Simulation summary

When orthorhombic AgAlO₂ (uniaxial strain ∥ [010]: +1.5%) is calculated with r2SCAN, the median optical excitation energy is 8.386 eV, the E_strain is 0.860 meV atom⁻¹ and the σ (uniaxial, tension positive) is 1.542 GPa.